Computed values

compound; space group; case; functional; remark; result
VMo3Ga2C2; P3m1; neutral C vacancy (next to 6 Mo), 32-atom cell, from the pure elements; HSE06 hybrid DFT; doubtful: it includes the strain energy of another functional's geometry; formation energy -0.11 eV
kesterite CZTS; -; manganese-on-zinc substitution (MnZn), 1 of 4 replaced; r2SCAN meta-GGA; -; energy of substitution -0.28 eV